Computed values

Within r2SCAN, Sn3Cu2Ca2 (Cmcm) is found to have an Im ε_inter at ħω = 0.5 eV of 25, an Im ε_inter at ħω = 0.75 eV of 17, an Im ε_inter at ħω = 1 eV of 16, an Im ε_inter at ħω = 1.25 eV of 12, an Im ε_inter at ħω = 1.5 eV of 14 and an Im ε_inter at ħω = 2 eV of 22.